When the Rh(C2H4)2 adsorbate on the RhAl(110) slab with mixed Al–Rh termination and a pre-existing adlayer of 5.9 AlCl units per nm² (1.01 nm² cell) is calculated with rev-vdW-DF2, the shortest Rh-Al distance (adsorbate Rh, surface Al) is 2.59 Å, the shortest bond from adsorbate Rh to surface Rh is 3.12 Å, the length of the longest Rh-C bond within the adsorbed species is 2.31 Å and the C-C bond length of the adsorbed species is 1.38 Å.